Computed values

We ran r²SCAN+rVV10 on stannite-type Cu2HgSiTe4 and found that its bulk modulus B is 57 GPa.